r2SCAN+rVV10 predicts that the band of the C-C stretch of CH3 bonded to C (one mode per cell) at the reacting site before the step Et* → CH2=CH2* + H* (earlier: Et is adsorbed alone) on uncovered (110) face of molybdenum (supercell cross-section 1.1 nm²) (remark: not checked against measurements) has a per-cell infrared absorption intensity for light polarized normal to the surface of 0.1 km/mol.
r2SCAN meta-GGA predicts that osmium impurity atoms dissolved in TaN (space group #189) (rich limits from the elemental reference phases or the onset of spontaneous vacancy formation, neglecting secondary compound phases) (remark: not checked against measurements; may not be converged with the cell's size; this route is in doubt) has an equilibrium activation energy for diffusion by the interstitial mechanism, relative to its most stable site (Ta-rich limit) of 7.50 eV and an equilibrium activation energy for diffusion by the interstitial mechanism, relative to its most stable site (N-rich limit) of 10.20 eV.
HSE06 hybrid DFT predicts that the C interstitial near the SiO2/4H-SiC(1-100) interface (interface 1, site 2.4 Å inside 4H-SiC, bonding (1C, 2Si) at +2 and (1C, 3Si) at -2) (remark: one site in one model; its depth differs with its charge; this method missed its lab check) has a +2/+1 trap level above the valence band edge of 4H-SiC of 0.81 eV, a +2/+1 defect level measured down from the conduction-band bottom of 4H-SiC of 2.32 eV, a (+2/+1) charge transition level above the a-SiO2 VBM of 2.97 eV, a depth of the (+2/+1) defect level below the conduction band edge of amorphous SiO2 of 4.50 eV, a -1/-2 trap level above the valence band edge of 4H-SiC of 2.89 eV and a -1/-2 defect level measured down from the conduction-band bottom of 4H-SiC of 0.25 eV.
LAK with a full core hole on r2SCAN geometries gives an O atom (neighbours Ga at 2.04 Å (which has 5 O), In at 2.25 Å (6 O), In at 2.28 Å (6 O), In at 2.32 Å (6 O)) in a-InGaO (In:Ga = 2:1) (defect-free, melt-quenched sample 6, broadened by 1 eV, energy scale aligned to the experimental peak of ZnO) (remark: such values missed their lab check; a learned potential made the glass) a photon energy at which the O K-edge absorption cross section first reaches 0.25 Mb of 531.48 eV, a normalized first moment of the O K-edge XAS spectrum over 528–548 eV of 537.99 eV, an O K-edge XAS peak position (1st of 2 peaks) of 533.6 eV and an energy position of oxygen K-edge XANES peak 2 of 2 of 538.0 eV.
r2SCAN meta-GGA gives a Ga atom (with a share of the trapped electrons; neighbours O at 1.88, 1.90 and 1.92 Å; nearest metal In at 2.58 Å; 1.55 Å from the defect) at an O vacancy with one H 4.2 Å away (charge -1; as H on metal; the missing O was bonded to 1 In and 3 Zn; the metals nearest to the vacant site are Ga at 1.5 Å, In at 1.8 Å, Zn at 2.5 Å, Zn at 2.6 Å and Zn at 3.3 Å) in amorphous multicomponent oxide with In, Ga and Zn cations in a mole ratio of 1:1:4 (remark: such values missed their lab check; a learned potential made the glass; metals trap two of the electrons, and in HSE06 such forms are almost never as stable as charge +1) a NQCC C_Q for Ga-71 of -21.9 MHz and an electric-field-gradient (EFG) asymmetry η of 0.71.
r2SCAN meta-GGA predicts that Mo replacing Al in AlSb (+1 charge state with 2 unpaired e⁻) has a Mo displacement from the ideal lattice site of 0.03 angstrom.
transition-state theory on r2SCAN+rVV10 gives the reaction O-H* + SiH2Cl2 → O-SiH2Cl* + HCl (first ligand exchange) on β-Ga2O3(010) slab hydroxylated with 5.8 terminal and 5.8 bridging OH per nm² (slab area 1.37 nm² per cell) (remark: this method missed its lab check on barriers; a higher saddle may lie on the way; a lower path may exist; other bonds change too) a log10 of the reaction rate per free site (s⁻¹) from the gas phase at 1 Torr and 100 °C of 2.4, a log10 of the reaction rate per free site (s⁻¹) from the gas phase at 1 Torr and 200 °C of 2.0, a log10 of the reaction rate per free site (s⁻¹) from the gas phase at 1 Torr and 300 °C of 1.8 and a log10 of the reaction rate per free site (s⁻¹) from the gas phase at 1 Torr and 400 °C of 1.7.
r2SCAN ΔSCF on HSE06 geometries gives a Ga atom (bonded to 1 H at 1.69 Å and 3 O at 1.79 to 1.85 Å; bonded to the added H; 1.0 Å into the amorphous In3GaZn2O8 from the interface) at an O vacancy with added 2 H (charge +2; 0.4 Å into the amorphous In3GaZn2O8 from the interface) in a stack of amorphous HfO2 on amorphous In3GaZn2O8 (remark: atoms' shifts narrowly missed their lab check; one small model of the interface) a Ga 2p core-level shift with respect to the mean binding energy in the interior of a-In3GaZn2O8 without the defect of 0.93 eV.
transition-state theory on r2SCAN+rVV10 predicts that the reaction Ge-Se + NH3 → Ge-NH2 + H-Se of one molecule with one Ge-Se bond in a-GeSe2 (for one 2.4 Å Ge–Se bond chosen for its low-energy transition state, attacked Ge coordinated by 4 Se, leaving Se by 2 Ge, Ge–Se–Ge angle 79°) (remark: not checked against measurements; a learned potential made the glass; may be several orders of magnitude too high; a higher saddle may lie on the way; no tunnelling or back reaction) has a log10 rate coefficient (s⁻¹, molecule already at the bond, 25 °C) of 1.7 and a log10 of the reaction rate per bond in s⁻¹ at 25 °C, in equilibrium with the gas at 1 bar of 1.4.
r2SCAN+rVV10 on r2SCAN geometries predicts that interstitial Co in amorphous TeO2 (charge q = +1, E_F − E_VBM = E_g/2, mean of the per-cell minimum-energy sites) (remark: not checked against measurements; a learned potential made the glass; charge or spin leaves the guest in some cells) has a solution energy relative to bulk Co of -0.15 eV and a solution energy relative to a free cobalt atom of -5.04 eV.
r2SCAN+rVV10 gives a C atom (in C2H6Al; bonded to 3 H and Al; C-Al 1.99 Å) of the adsorbed product of the step O-H* + AlMe3 → O-AlMe2* + CH4 on (111)-oriented TiN with O on every N site of the next growth layer and H attached to one of every three such O atoms (adsorption density 1.08 nm⁻²) (remark: an idealized termination; the product may have lower forms) a min. C-H bond distance of 1.09 angstrom, a d_max(C–H) of 1.10 angstrom and a height z (z = 0 at the top heavy atom of the adsorbate-free surface) of 2.5 angstrom.
HSE06 on r2SCAN geometries gives an In atom (with a share of the trapped electrons; neighbours O at 2.05, 2.22, 2.23, 2.39 and 2.42 Å; nearest metal In at 2.95 Å; 4.48 Å from the defect) at interstitial H (charge -1; as a hydroxyl; nearest metals Ga at 2.3 Å, In at 2.7 Å, In at 2.8 Å, In at 2.9 Å and In at 3.1 Å) in amorphous In-Ga oxide (In:Ga = 3:1) (remark: such values missed their lab check, which had only other elements; a learned potential made the glass; metals trap two of the electrons, and in HSE06 such forms are almost never as stable as charge +1; includes a lasting rearrangement of the glass; the sign means little, as η is near 1) an indium-115 quadrupolar coupling C_Q of 306 MHz and an electric-field-gradient (EFG) asymmetry η of 0.92.
r2SCAN meta-GGA gives an O atom (bonded to 3 Ga; 2.74 Å from the defect) at an O vacancy with one H 3.9 Å away (charge -1; as H on metal; the missing O was bonded to 2 Ga and 1 Zn; the metals nearest to the vacant site are Ga at 1.3 Å, Ga at 2.1 Å, In at 2.1 Å, Ga at 3.3 Å and Ga at 3.4 Å) in amorphous In-Ga-Zn oxide (In:Ga:Zn = 1:2:1) (remark: not checked against measurements; a learned potential made the glass; metals trap two of the electrons, and in HSE06 such forms are almost never as stable as charge +1; without the cell's charged background, about 0.2 eV higher per unit of positive charge; with the core hole its sign may differ) an initial-state oxygen 1s core-electron binding energy minus its mean value in the film without defects of -0.07 eV and an initial-state O 1s core-level binding energy shift relative to the same atom in the defect-free structure of -0.31 eV.
PBEsol on HSE06 geometries gives Be replacing Si in 4H-SiC (4H polytype, charge -1, spin 1/2, on the hexagonal site of Si, about Cs symmetry, nucleus: C with 1 Be at 1.83 Å and 3 Si at 1.85 to 1.86 Å, 3.21 Å from the atom with the most spin, mean of 2 alike) an isotropic HFCC for ¹³C of 6.97 MHz, a dipolar ¹³C hyperfine coupling constant T (A∥ = a_iso + 2T) of 5.40 MHz and a Voronoi atomic spin population ρ of 0.050 electrons.
ωB97M-V//ωB97X-D3(BJ) gives an intermediate of the gas-phase ligand exchange MoCp2Cl2 + Al(CH3)3 → Mo(CH3)Cp2Cl + Al(CH3)2Cl (singlet, whose only reacting bonds are the old Al-C and the new Al-Cl, off the path) (remark: not checked against measurements; spin-contaminated) a ΔH_298 with respect to the isolated reactants of 3.3 kJ/mol.
HSE06 hybrid DFT gives Zn replacing Ti in rutile TiO2 (space group #136) (total spin moment of 1 μB in the -1 charge state and 0 μB in the -2 charge state) (remark: one charge is never the lowest (negative U); depends on the cell's size; the host also self-traps holes; such energies were too low in their lab check) an optical ionization energy (vertical) for hole detrapping from charge -1 of 1.81 eV.
RPBE//rev-vdW-DF2 predicts that the reaction CH4* → CH3* + H* on Si-terminated tetragonal WSi2(112) precovered with 4.8 CH3 per nm² (cell cross-section 1.24 nm^2) (remark: not checked against measurements) has a reaction energy E_rxn, non-interacting separate adsorbates of 1.17 eV.
r2SCAN+rVV10 gives a gain peak (mostly the symmetric C-H stretch of CH3 bonded to N) in the infrared difference spectrum (after less before, reacting groups only, field normal to the surface, 20 cm-1 line width) of the step Al-O-H* + Hf(NMe2)4 → Al-O-Hf(NMe2)3* + HNMe2 (earlier: AlMe3 monomer binds at O-H and loses Me as CH4, then H2O replaces the grafted group's Me with OH, releasing CH4 (twice)) on α-cristobalite SiO2(101) with 4.9 single silanols per nm² (1.6 nm² cell) (remark: such values missed their lab check in r2SCAN+rVV10; the product may have lower forms) a harmonic vibrational frequency of 2939 cm^-1.
HSE06 hybrid DFT predicts that interstitial H in a non-crystalline In-Sn-Zn mixed oxide (In:Sn:Zn = 4:1:1 by moles of metal) (sample #5 (150 atoms), Fermi level at the CBM, relative to ½H2) (remark: a learned potential made the glass; the activation energy is too high, to judge by measurements on In-Ga-Zn oxides) has an E_f + E_m (lowest formation energy, long-range migration barrier), q = +1 of -0.28 eV.
r2SCAN-D4//ωB97X-D3(BJ) gives the gas-phase abstraction Al(CH3CH(CH3)O)(CH3)2 + NH2 → Al(CH3CH(CH3)O)(CH2)(CH3) + NH3 a ΔH_r(T = 298 K) of -32.8 kJ/mol.
RPBE on rescaled r2SCAN geometries gives a freestanding 5.05 nm thick membrane with (110) surface orientation, made of RhAl (space group #221) (at 300 K, for charge transport in the [001] direction in a slab of 24 atomic planes) (remark: not checked against measurements) a ballistic conductance normalised to width of 31.7 G₀/nm, a ballistic conductance per unit cross-sectional area of 0.479 ×10¹⁵ S/m², a conductance per unit cross section relative to bulk in the ballistic limit of 1.00 and an electrical conductivity normalized to the bulk value for the same constant relaxation time of 0.870.
PW6B95-D3(BJ)//ωB97X-D3(BJ) gives the reaction of BBrF2 with HF to form BF3 and HBr in the gas phase a ΔH_r(T = 298 K) of -80.4 kJ/mol.
G0W0@ωB97X-D3(BJ)//ωB97X-D3(BJ) gives gaseous FeOCl (name: chlorooxoiron) (remark: not checked against measurements; a ground state's spin is unsure) a binding energy of the occupied level numbered 13 from the HOMO, degenerate sets counted once of 27.5 eV and a binding energy of the occupied level numbered 14 from the HOMO, degenerate sets counted once of 29.4 eV.
r2SCAN with HSE06 band edges gives a Co interstitial in GaAl3P4 (space group #215) (chemically ordered alloy, growth conditions giving the lowest formation energy, Δμ(Co) = -0.33 eV with respect to elemental Co) (remark: a lower state may be missing; not checked against measurements) a formation energy E_f of the defect with charge +2 for a Fermi level at the top of the valence band of 0.73 eV, a formation energy E_f of the defect with charge +1 for a Fermi level at the top of the valence band of 0.66 eV, a formation energy E_f of the defect with charge 0 for a Fermi level at the top of the valence band of 2.35 eV, a formation energy E_f of the defect with charge -1 for a Fermi level at the top of the valence band of 4.36 eV and a formation energy (E_F = E_g/2) of 1.81 eV.